Crystal	Case	Theory	Remark	Integrated IR absorption intensity per cell, polarised along the surface normal [km/mol]
low-cristobalite SiO2(101) (single-silanol coverage: 4.9 nm⁻²)	band of the Hf-O stretch of OH bonded to Hf (mixed with the motion of the slab's own bonds; Hf-O stretch of O bonded to Hf and Si; 2 modes per cell) at the reacting site after the step O-HfI3* + H2O → O-HfI2(OH)* + HI (earlier: HfI4 binds at O-H and loses I as HI), cell area 1.6 nm²	r2SCAN+rVV10	not checked against measurements; the product may have lower forms; less sure, as it couples to atoms that were held	11